Formula	Space group	Case	Theory	Remark	Result	experiment
C12H16NiO2S8	P-1, no. 2	-	HISS	-	electron effective mass 2.09 m_0	-
η2-AlCu	C2/m	-	DFT (PBEsol)	-	calculated bandgap 0.00 eV	band gap = 0 eV (metallic, no gap)
lead mercury zinc sulfide (Pb3Hg2Zn3S8)	P3m1, no. 156	-	BEEF-vdW	-	calculated bandgap 0.71 eV	-
titanium vanadium sulfide (Ti3VS6)	R-3, no. 148	-	PBEsol+DMFT	-	max. long-lived d moment (PM state) 2.088 μB; largest unscreened (instantaneous) d-shell local moment 2.498 μB	-
Fe9Al2Ga	C2/c	-	HSEsol	doubtful: the cells may be in different spin or electronic states, so their differences needn't come from the stated change	magnetic moment per atom 2.01 μB per atom	-
AgMnTiTe4	Imma	-	DFT (PBEsol)	-	mean atomic volume 26.5 Å³ per atom	-
Mg-Ru-Pt-In compound MgRuPtIn	P4/mmm, no. 123	-	DFT (PBEsol)	-	average DOS within approximately ±0.4 eV of the Fermi level 0.729 states/eV per atom	-
ZrTiPd2Cu2Al2	P-4m2, no. 115	under uniaxial strain of +2.25% in the [001] direction, other dimensions fixed	r2SCAN-L	-	average DOS within approximately ±0.2 eV of the Fermi level 0.474 states/eV per atom; energy difference ΔE with respect to the unstrained lattice 3.944 meV/atom; uniaxial stress (+ tensile, − compressive) 3.671 GPa	-
ruthenium silicide (Ru8Si)	I4/mmm, no. 139	-1.2% [110] uniaxial strain	PET-OMat-S (machine-learned potential)	-	energy difference ΔE with respect to the unstrained lattice 1.600 meV/atom; uniaxial stress (+ tensile, − compressive) -3.069 GPa	-
Ag2VPO6	C2/m, no. 12	(100) biaxial strain, ε = +1%	HSE06 hybrid DFT	-	calculated bandgap 3.39 eV	-
MgCdSeTe	R3m, no. 160	-	PET-MAD-S 1.6 (machine-learned potential)	-	mean atomic volume 30.8 Å³ per atom	-
C12H12Br2Cl2AuN2	P-1, no. 2	-	DFT-LDA	doubtful: it includes the strain energy of another functional's geometry	E_form -0.15 eV atom⁻¹	-
C13H16Ru	P-1, no. 2	at 4 GPa	DD-RSH-CAM	-	calculated bandgap 5.27 eV	-
hafnium molybdenum cobalt germanide (Hf3MoCo2Ge3)	Amm2, no. 38	-	rSCAN	doubtful: it includes the strain energy of another functional's geometry	E_form -0.60 eV atom⁻¹	-
copper zinc titanium sulfide (Cu2ZnTiS4)	I-4, no. 82	-	WC	-	calculated bandgap 0.68 eV	-
barium tin telluride (BaSn2Te3)	P-3m1, no. 164	+2.4% [0001] uniaxial strain	vdW-DF2	-	calculated Eg (direct) 0.847 eV	-
NiRhAl4	P3m1	-	SCAN	doubtful: it includes the strain energy of another functional's geometry	E_form -0.47 eV atom⁻¹	-
Fe2Ni9Pb	P4/mmm	on the lattice of Fe2Ni9Ge	r2SCAN+rVV10	-	average DOS within approximately ±0.4 eV of the Fermi level 0.544 states/eV per atom; electron spin polarization in an energy window around EF -45.58 %; largest local spin magnetic moment μ_spin 3.158 μB	-
C7H11NO5	P-1, no. 2	+2% [010] uniaxial strain	r2SCAN meta-GGA	-	calculated bandgap 2.98 eV	-
beta-cristobalite silicon(IV) oxide	I-42d, no. 122	(100) biaxial strain, ε = -1.2%	SCAN+rVV10	-	electron effective mass 0.53 m_0	SiO2 (amorphous): electron mass = 0.5 m_e (film, tunnelling effective mass, thermally grown thin oxide, Fowler-Nordheim tunnelling)
Sc2IrNi2Pt	P-1	-	HSE12s	-	calculated bandgap 0.00 eV	-
lead gadolinium nickel oxide (PbGd2NiO5)	Immm, no. 71	-	PET-OMat-S (machine-learned potential)	-	mean atomic volume 14.1 Å³ per atom	-
La-Zn-Sn compound La3Zn4Sn2	C2/m, no. 12	-	PET-OMat-S (machine-learned potential)	-	K0 54 GPa	-
Ru-Fe-Zn compound RuFeZn4	Pmmm, no. 47	-	WC	-	average DOS within approximately ±0.2 eV of the Fermi level 0.569 states/eV per atom; electron spin polarization in an energy window around EF -32.63 %; largest local spin magnetic moment μ_spin 2.114 μB	-
cesium selenide (CsSe3)	P-1, no. 2	-	PBE0	-	calculated Eg (direct) 2.543 eV	-
LiH3O2	C2/m	-	HSE06+D3	-	calculated bandgap 6.85 eV	-
ordered MnSi0.5Ge0.5	P21, no. 4	(001) biaxial strain, ε = +1.6%	DFT-LDA	-	average DOS within approximately ±0.2 eV of the Fermi level 0.827 states/eV per atom; electron spin polarization in an energy window around EF -30.53 %; largest local spin magnetic moment μ_spin 1.001 μB	-
lead tantalum niobium oxide (PbTaNbO6)	P1, no. 1	-	HSE06 hybrid DFT	-	lattice parameter along the a axis 3.856 Å; lattice parameter b 5.367 Å; unit cell dimension c 7.455 Å; ρ_calc 7.138 g/cm³; average nearest-neighbour interatomic distance 1.935 Å	-
sodium lithium rhodium oxide (Na2Li2RhO4)	C2/m, no. 12	-	optB88-vdW	-	magnetic moment per atom 0.11 μB per atom	-
cesium silver hafnium selenide (Cs2Ag2HfSe4)	C222, no. 21	-	DFT-LDA	doubtful: it includes the strain energy of another functional's geometry	E_form -0.97 eV atom⁻¹	-
Ir-Al-Cu compound Ir3AlCu2	P4mm, no. 99	-	BEEF-vdW	-	mean atomic volume 13.7 Å³ per atom	-
GeSbTe3	R3m	-	SCAN	-	average DOS within approximately ±0.2 eV of the Fermi level 0.482 states/eV per atom	-